Computed values

At the MACE-MPA-0 (machine-learned potential) level, K2AcLaSe4 (P2/m, #10) shows a volume per atom of 34.2 Å³/atom.